Computed values

At the r2SCAN level, Sr3Ca15Bi2Te16 [P1] (far pair) (remark: doubtful: the cells may be in different spin or electronic states, so their differences needn't come from the stated change) shows a defect–defect interaction energy (negative if attractive) of -0.194 eV.

According to PET-MAD-S 1.6 (machine-learned potential), Ti3Sn6S6P2Se10 [Cm] (far pair) (remark: doubtful: it includes the strain energy of another functional's geometry) has a defect–defect interaction energy (negative if attractive) of -0.444 eV.

At the HSE06 level, Pt4In7Fe [Amm2] (middle impurity pair) (remark: doubtful: it includes the strain energy of another functional's geometry) shows a defect–defect interaction energy (negative if attractive) of -0.391 eV.

At the PET-OMat-S (machine-learned potential) level, Cs6Pt3CP5 [P1] (middle impurity pair) shows a defect–defect interaction energy (negative if attractive) of -0.241 eV.

According to HSE06, Pb6Sn2Se2AsTe5 [R3m] (middle pair) (remark: doubtful: it includes the strain energy of another functional's geometry) has a defect–defect interaction energy (negative if attractive) of 0.107 eV.

At the PET-OMat-S (machine-learned potential) level, Hf2Ti7MnNb2N12 [Cm] (close pair) shows a defect–defect interaction energy (negative if attractive) of 0.077 eV.

According to PET-OMAD-S (machine-learned potential), Sn6GaGe8C3 [P1] (dopants on mutually distant sites) has a defect–defect interaction energy (negative if attractive) of -0.005 eV.

At the r2SCAN+D3(BJ)-ATM level, Cd9SnSe8 [Cm] (pair in the close arrangement) (remark: doubtful: it includes the strain energy of another functional's geometry) shows a defect–defect interaction energy (negative if attractive) of -1.719 eV.